DFT results

Task: estimate the r2SCAN+rVV10 result for Rb2Pa2UTe6 in C2/m.
Answer: average volume per atom 40 Å3/atom

Task: estimate the r2SCAN + SOC result for monoclinic As1 Ge1 P1 Zn1 in Cc, No. 9.
Answer: depth of the split-off band below the valence-band maximum 0.19 eV, valence-band spin splitting 0.00 meV, VB spin-splitting coefficient α 0.33 eV Å, SOC-induced conduction-band spin splitting 0.00 meV and coefficient α of the linear-in-k spin splitting in the conduction band 0.24 eV Å